DFT results

product complex of the gas-phase protolysis Rh(EtCp)(CO)2 + HBr → RhBr(CO)2 + EtCpH, singlet; EtCpH: 1-ethylcyclopentadiene by PW6B95-D3(BJ)//ωB97X-D3(BJ) (remark: not checked against measurements) -> enthalpy change from the free reactants at 298 K -38.4 kJ/mol
reaction Ni(CH2CHCH2)(Cp)* → Ni(CH2CHCH)(Cp)* + H* on Al/Ni-terminated NiAl(110) precovered with 22.4 Ni per nm², slab cell with a surface area of 0.94 nm² by RPBE//rev-vdW-DF2 (remark: the surface itself rearranges; the layer rearranges into a higher form than its reference, and a lower one may exist; the clean surface was searched harder than the layer; only an estimate, as no saddle converged; it binds differently on the clean surface) -> difference in gas-referenced transition-state energy between the covered and clean surfaces (covered − clean) -2.45 eV
4H-carborundum, vacancy–S complex (V_C–S_C), 4H polytype, charge +2, on the C site with 4 Si at 1.89 Å and the C site with 4 Si at 1.88 to 1.90 Å, atom: Si with 2 C at 1.87 Å, 1 S at 2.39 Å and 1 Si at 2.42 Å, 1.6 Å from the defect by HSE06 ΔSCF on r²SCAN geometries (remark: such values missed their lab check; the frozen core may make Si's shifts 10 to 20% too large) -> silicon 2p core-electron binding energy minus its value at the same site in the defect-free lattice 0.95 eV, Si 2p core-level shift with respect to the site-averaged pristine bulk value 0.97 eV
Al substituting for Ru at the Σ3 (112)[1-10] symmetric tilt grain boundary in RuAl with the CsCl structure, Γ = 1/0.87 nm⁻² (antisite atoms) by DFT-PBEsol (remark: not checked against measurements) -> minimum segregation energy over all sites, relative to a substitutional site in bulk RuAl (negative if bound) -0.56 eV